Computed values

When holes in RbKS in Pnma is calculated with HSE06+SOC, the thermoelectric power (TEP) at 300 K with doping of 1e+18 per cubic centimetre is 662 uV/K, the thermoelectric power (TEP) at 300 K with doping of 1e+19 per cubic centimetre is 465 uV/K, the thermoelectric power (TEP) at 300 K with doping of 1e+20 per cubic centimetre is 274 uV/K and the thermoelectric power (TEP) at 300 K with doping of 1e+21 per cubic centimetre is 122 uV/K. We ran DFT-r2SCAN on the Al 2p XPS peak of purple plague (AuAl2) (reference: aluminium, in space group 225) and found that its core-electron binding energy (CEBE) measured from the Fermi level is 72.93 eV, its core-level shift is 0.23 eV, its core-level shift in the initial-state approximation is 0.08 eV and its BE shift due to core-hole screening is 0.15 eV. When Nd2MgSnO6 in P2_1/c (at T = 300 K) is calculated with DFT-r2SCAN, the a-axis lattice thermal conductivity of a single 100 nm grain is 3.3 W m-1 K-1, the single-grain lattice thermal conductivity κl (b axis, 100 nm grain) is 2.9 W m-1 K-1 and the lattice thermal conductivity along the c axis within a single 100 nm grain is 3.2 W m-1 K-1. When holes in Rh2WO6 in P4_2/mnm is calculated with HSE06+SOC, the thermoelectric power (TEP) at 600 K with doping of 1e+18 per cubic centimetre is 789 uV/K, the thermoelectric power (TEP) at 600 K with doping of 1e+19 per cubic centimetre is 591 uV/K, the thermoelectric power (TEP) at 600 K with doping of 1e+20 per cubic centimetre is 393 uV/K and the thermoelectric power (TEP) at 600 K with doping of 1e+21 per cubic centimetre is 198 uV/K. We ran HSE06+SOC on holes in Tl2HgSnTe4 in I-42m and found that its thermoelectric power (TEP) at 300 K with doping of 1e+18 per cubic centimetre is 395 uV/K, its thermoelectric power (TEP) at 300 K with doping of 1e+19 per cubic centimetre is 205 uV/K, its thermoelectric power (TEP) at 300 K with doping of 1e+20 per cubic centimetre is 62 uV/K and its thermoelectric power (TEP) at 300 K with doping of 1e+21 per cubic centimetre is 32 uV/K. We ran r²SCAN and r²SCAN+rVV10 on lanthanum yttrium sulfide (LaYS3) in Pnma and found that its εs is 19.4. When Ba3Ir2O9 in R-3c is calculated with DFT-r2SCAN, the phonon cut-off frequency ν_max is 755 cm-1, the average phonon frequency is 310 cm-1, the first-moment Debye temperature is 594 K, the largest gap in the vibrational density of states (VDOS) is 121 cm-1, the zero-point energy (ZPE) is 57.6 meV atom⁻¹ and the gravimetric heat capacity at constant volume (298 K) is 0.298 J/g·K. We ran DFT-r2SCAN on SrAl2(P2O7)2 in P-1 and found that its energy above hull (E_hull) is 0.0 meV atom⁻¹, its E_coh per atom is 5.79 eV per atom and its ρ_calc is 3.39 g/cc. We ran r²SCAN+SOC on holes in TlSmSe2 in R-3m and found that its thermoelectric power (TEP) at 300 K with doping of 1e+18 per cubic centimetre is 332 uV/K, its thermoelectric power (TEP) at 300 K with doping of 1e+19 per cubic centimetre is 152 uV/K and its thermoelectric power (TEP) at 300 K with doping of 1e+20 per cubic centimetre is 45 uV/K. When RuSbAs in Pmn2_1 is calculated with DFT-r2SCAN, the largest longitudinal piezoelectric stress constant is 0.14 C m⁻², the longitudinal d_max is 0.8 pC/N, the maximum shear piezoelectric charge constant is 2.2 pC/N, the hydrostatic piezoelectric strain coefficient (magnitude) is 0.6 pC/N, the max. longitudinal piezo voltage constant g is 2.6 mV m/N and the maximum thickness-mode electromechanical coupling coefficient k_t² is 0.0 %. We ran DFT-r2SCAN on AgGaOS in P2_1/c (remark: has imaginary modes; without LO-TO splitting) and found that its maximum zone-center phonon frequency (no LO-TO splitting) is 787 cm-1. When GeSiO4 in P3_121 is calculated with DFT-r2SCAN, the Δa/a (%) per 1% ΔV/V is 0.39 and the percent change in lattice parameter c per 1% change in volume is 0.21.